Calculated properties

Q: What does DFT-LDA give for orthorhombic intermetallic TiCuAg₃Al [Amm2, orthorhombic]?
A: The density of states within about 0.2 eV of the Fermi energy is 0.369 states/eV per atom.

Task: estimate the DFT (PBEsol) result for TiNiSi3 [Cmmm].
Answer: density of states within about 0.2 eV of the Fermi energy 0.287 states/eV per atom, G_VRH 81.31 GPa, VRH Young's modulus 207.0 GPa, isotropic Poisson ratio (VRH) 0.273, polycrystalline longitudinal sound velocity 7.584 km/s and v_t (polycrystal) 4.238 km/s

Task: estimate the optPBE-vdW result for hexagonal titanium nickel germanide (TiNiGe) [P6̄2m, hexagonal] (-1.6% isotropic strain within the (101̄0) plane).
Answer: density of states within about 0.2 eV of the Fermi energy 0.643 states/eV per atom, strain energy E_s 5.581 meV/atom and direction-averaged in-plane stress σ_ip (positive for tension) -4.068 GPa

Task: estimate the AM05 result for SrAg3Al2 [P6/mmm] (+1.5% uniaxial strain along [0001]).
Answer: density of states within about 0.2 eV of the Fermi energy 0.463 states/eV per atom, strain energy E_s 1.624 meV/atom and uniaxial tensile stress (negative in compression) 1.555 GPa

Task: estimate the r2SCAN+rVV10 result for tetragonal intermetallic V₅W₂Cr [I4/mmm, tetragonal].
Answer: density of states within about 0.2 eV of the Fermi energy 1.097 states/eV per atom

Q: What does r2SCAN meta-GGA give for monoclinic Ga₃AlN₂As₂ [Pm, monoclinic] (-2% isotropic strain within the (001) plane)?
A: The density of states within about 0.2 eV of the Fermi energy is 0.032 states/eV per atom, the strain energy E_s is 8.901 meV/atom and the direction-averaged in-plane stress σ_ip (positive for tension) is -4.369 GPa.

Task: estimate the WC result for orthorhombic gold silver arsenide (Au₂Ag₆As) [Immm, orthorhombic] (in the unit cell of Au₂Ag₆Sb) (remark: doubtful).
Answer: density of states within about 0.2 eV of the Fermi energy 0.333 states/eV per atom

Q: What does DFT-LDA give for cubic palladium silicide (Pd₃Si) [Pm3̄m, cubic]?
A: The density of states within about 0.2 eV of the Fermi energy is 0.291 states/eV per atom and the average v_F is 2.315 10⁵ m/s.